DFT results

## rhombohedral ZrBa₄O₆ (R3̄c)
r2SCAN results
pressure coefficient of the band gap dE_g/dP: 19.8 meV/GPa
calculated band gap volume deformation potential: -1.64 eV
calculated volume deformation potential of the minimum direct band gap: -1.64 eV
bulk modulus (K): 82.7 GPa

## tetragonal Pt₃FeLa₂Si₄ (P4̄m2)
r2SCAN results
largest local spin moment inside an integration sphere: 2.67 μB

## monoclinic BiBaO₂F (P2₁/m)
r2SCAN shifted to the HSE06 gap results
long-wavelength index of refraction: 1.85
ion-clamped dielectric constant: 3.43
refractive index at a wavelength of 589 nm: 1.90
optical anisotropy Δn in the long-wavelength limit: 0.111
birefringence at 589 nm: 0.130
ν_d: 23

## orthorhombic SnPdGd (Pnma)
r2SCAN results
real dielectric function ε_1(633 nm): 0.55
ε″(633 nm): 14

## trigonal VSnCsBr₆ (P312)
r2SCAN+U+rVV10 results
m_n* parallel to the (001) plane: 26 mₑ

## Gd5Si3 (P63/mcm)
r2SCAN results
Gd 5d electron count per atom (filled states): 2.1
Gd 5d-band center vs. E_F (occupied states): -1.86 eV
Gd 4f electron count per atom (filled states): 7.0
Gd 4f-band center vs. E_F (occupied states): -5.28 eV
Si 3p electron count per atom (filled states): 3.1
Si 3p-band center vs. E_F (occupied states): -1.79 eV

## cubic SnInCo (F4̄3m)
r2SCAN results
ε″ (interband, 0.5 eV): 98
ε″ (interband, 0.75 eV): 36
ε″ (interband, 1 eV): 28
ε″ (interband, 1.25 eV): 30
ε″ (interband, 1.5 eV): 25
ε″ (interband, 2 eV): 18

## NaCa4(BO3)3 (Ama2)
r2SCAN+SOC results
spin-splitting energy ΔE (VB): 0.00 meV
spin-splitting energy ΔE (CB): 0.00 meV